Computed values

crystal & system & theory & remark & Bader partial charge on the reacting Ti atom in the transition-state structure [e] & Bader partial charge on the reacting Si atom in the transition-state structure [e] & Bader partial charge on the reacting I atom in the transition-state structure [e] \\
\hline
pristine TiN(100) & reaction SiH2I2 → SiH2I* + I* at a full inhibitor layer of aniline (bound by aniline → C6H6N* + ½ H2; 4.5 per nm²), less one molecule per cell,, lateral cell area: 1.78 nm² & r2SCAN+rVV10 & an unconfirmed saddle & 1.87 & 2.27 & -0.50 \\